galena (PbS) [Fm-3m, No. 225] (+2.4% [001] uniaxial strain, lateral dimensions fixed) was studied in GW (G₀W₀@PBE), where its computed band gap equals 0.69 eV. In the lab, unstrained PbS (Fm-3m) shows a band gap of 0.4 eV (298 K).